First-principles data

formula	space group	case	method	¹⁴N Fermi contact hyperfine constant [MHz]	¹⁴N anisotropic hyperfine constant b (A∥ = a + 2b) [MHz]	C_Q(¹⁴N) [MHz]	N↑ − N↓ in the atom's Voronoi cell [electrons]
wurtzite AlN	P6_3mc	pair made of a vacant N site and a Zn dopant on an Al site, charge -1, spin 1/2, about Cs symmetry, nucleus: N with 4 Al at 1.88 to 1.90 Å, 3.72 Å from the atom with the most spin, mean of 2 alike	PBEsol on HSE06 geometries	11.7	1.28	-0.21	0.030